Calculated properties

Calculations on Li$_{4}$Nb$_{4}$SO$_{7}$ (Cm) (+2.25% (001) biaxial strain) with GLLB-SC yield a calculated minimum direct band gap of 2.012 eV.

With PBEsol, we obtain for ordered ReSi$_{0.5}$Ge$_{0.5}$ (P2$_{1}$) (remark: without LO-TO splitting) a highest phonon wavenumber at q = 0 (without LO–TO splitting) of 433 cm-1.

Calculations on Mg$_{5}$VO$_{6}$ (C2/m) with PBEsol yield a V/N of 9.4 Å³/atom.

Calculations on W$_{2}$MoNi (Fm$\bar{3}$m) (lattice parameters set to Ti$_{2}$MoNi values) with r2SCAN yield a largest local spin magnetic moment μ$_{spin}$ of 0.000 Bohr magnetons.